{"compound": "ZnHgSSe", "space_group": "R3m", "system": "under uniaxial strain of +2% in the [11-20] direction, other dimensions fixed", "method": "Stillinger-Weber (force field)", "total energy per atom referenced to zero strain [meV atom⁻¹]": 3.344, "uniaxial stress (tension positive) [GPa]": 2.216}
{"compound": "bcc Fe", "space_group": "Im-3m", "system": "-3.6% uniaxial strain along [001], other dimensions held", "method": "EAM (force field)", "total energy per atom referenced to zero strain [meV atom⁻¹]": 11.46, "uniaxial stress (tension positive) [GPa]": -8.549}
{"compound": "Cr3Si-type V3Ge", "system": "under biaxial strain of -3% in the (001) plane", "method": "PET-OMAD-S (machine-learned potential)", "total energy per atom referenced to zero strain [meV atom⁻¹]": 24.21, "average in-plane stress (tensile positive) [GPa]": -10.31}
{"compound": "Hg4Se3S", "space_group": "P-43m", "system": "under biaxial strain of -2.4% in the (001) plane", "method": "GGA-PBEsol", "total energy per atom referenced to zero strain [meV atom⁻¹]": 4.099, "average in-plane stress (tensile positive) [GPa]": -0.981}
{"compound": "KGaSe2", "space_group": "I-42d", "system": "under biaxial strain of +2.4% in the (001) plane", "method": "RPBE", "total energy per atom referenced to zero strain [meV atom⁻¹]": 5.504, "average in-plane stress (tensile positive) [GPa]": 0.961}
{"compound": "Cs2CuF6", "space_group": "Fm-3m", "system": "under biaxial strain of -3% in the (001) plane", "method": "GGA-PBEsol", "remark": "doubtful", "total energy per atom referenced to zero strain [meV atom⁻¹]": 1.035}
{"compound": "WMo3", "space_group": "P2/m", "system": "+4.5% [100] uniaxial strain", "method": "EAM (force field)", "total energy per atom referenced to zero strain [meV atom⁻¹]": 28.24, "uniaxial stress (tension positive) [GPa]": 12.40}
{"compound": "BeGeCTe", "space_group": "I212121", "system": "-1.6% [100] uniaxial strain", "method": "GGA-PBEsol", "total energy per atom referenced to zero strain [meV atom⁻¹]": 1.201, "uniaxial stress (tension positive) [GPa]": -1.290}
{"compound": "ScInSi2O7", "space_group": "C2", "system": "+2% biaxial strain in the (010) plane, other dimensions held", "method": "GGA-PBEsol", "total energy per atom referenced to zero strain [meV atom⁻¹]": 10.27, "average in-plane stress (tensile positive) [GPa]": 7.140}
{"compound": "Co3NiSi8", "space_group": "R-3m", "system": "under biaxial strain of +1% in the (0001) plane", "method": "MACE-MPA-0 (machine-learned potential)", "total energy per atom referenced to zero strain [meV atom⁻¹]": 2.899, "average in-plane stress (tensile positive) [GPa]": 3.508}
{"compound": "GeSi3", "space_group": "P2/m", "system": "+0.5% [100] uniaxial strain", "method": "Tersoff (force field)", "total energy per atom referenced to zero strain [meV atom⁻¹]": 0.264, "uniaxial stress (tension positive) [GPa]": 0.821}
{"compound": "GaAl2N3", "space_group": "Cm", "system": "+1% [100] uniaxial strain", "method": "GGA-PBE", "total energy per atom referenced to zero strain [meV atom⁻¹]": 0.938, "uniaxial stress (tension positive) [GPa]": 2.824}